an O vacancy with added N near the interface of monoclinic HfO2(001) on amorphous SiO2, 0.8 Å into the monoclinic HfO2 from interface 2 / TASK (remark: one site in one model; the passivant doesn't stay bonded at the defect; includes a wider rearrangement of the stack; the same calculation in HSE06 missed its lab check) / Fermi level above the monoclinic HfO₂ VBM at which charge states +5 and +4 have equal formation energy 0.21 eV